Computed values

Crystal & Space group & Functional & Calculated energy gap [eV] \\
\hline
trigonal ordered WSe$_{1.5}$Te$_{0.5}$ & No. 156 & hybrid DFT (HSE06) & 1.29 \\
MgSc3Au2 & P4/mmm & DFT (r2SCAN) & 0.00 \\